a-Al2O3 with a surface OH coverage of 7.2 per nm², reaction [C2H5O]* + MoO2Cl2 → Cl* + [C2H5O]MoO2Cl at a full inhibitor layer of ethanol (bound by EtOH + OH* → C2H5O* + H2O; 5.4 per nm²), less one molecule per cell,, in-plane cell area 1.11 nm² by r2SCAN+rVV10 (remark: one patch of a glass that a learned potential made; the slab has a lower form) -> partial charge of the reacting Al atom at the transition state from Bader analysis 2.58 e, partial charge of the reacting O atom at the transition state from Bader analysis -1.13 e, partial charge of the reacting Mo atom at the transition state from Bader analysis 2.56 e, partial charge of the reacting Cl atom at the transition state from Bader analysis -0.75 e